| Crystal | Symmetry | Case | Theory | Remark | Result |
|---|---|---|---|---|---|
| diamond cubic Si | Fd-3m | In on Si's site next to interstitial Fe, charge +1, spin 2, about Cs symmetry, nucleus: Si with 4 Si at 2.34 to 2.40 Å and 1 Fe at 2.84 Å, 2.84 Å from the atom with the most spin, mean of 2 alike | HSE06 | - | spin density integrated over the atom's Voronoi cell -0.004 electrons; integrated s spin density inside the atomic PAW sphere 0.002 electrons; integrated p spin density inside the atomic PAW sphere -0.005 electrons; N_d↑ − N_d↓ in the atom's PAW sphere 0.003 electrons |
| m-hafnia | - | W-for-Hf substitution, charge 0, spin 1, about C1 symmetry, nucleus: Hf with 7 O at 2.05 to 2.24 Å, 3.42 Å from the atom with the most spin | PBEsol on HSE06 geometries | - | spin density integrated over the atom's Voronoi cell 0.008 electrons |
| 4H-silicon carbide | - | H–As defect pair (Hᵢ–As_Si), 4H polytype, charge +1, spin 1/2, on the quasi-cubic site of Si, about Cs symmetry, nucleus: Si with 4 C at 1.87 to 1.88 Å and 1 H at 2.10 Å, 3.23 Å from the atom with the most spin, mean of 2 alike | r²SCAN on HSE06 geometries | this charge is never the stable one | spin density integrated over the atom's Voronoi cell 0.009 electrons |
| quartz (silicon dioxide) | P3₂21, #154 | F–C defect pair (Fᵢ–C_O), charge 0, spin 1/2, about C1 symmetry, nucleus: F with 1 C at 1.36 Å, part of the defect, 1.36 Å from the atom with the most spin | PBEsol on HSE06 geometries | - | spin density integrated over the atom's Voronoi cell 0.118 electrons |